DFT results

We ran HSE on MgZn4SeTe4 (R3m) (at 2 GPa) and found that its calculated smallest direct gap is 1.791 eV. We ran DD-r2SCANH on hexagonal YSH (#187) (under biaxial strain of -0.8% in the (11-20) plane) and found that its calculated smallest direct gap is 3.255 eV.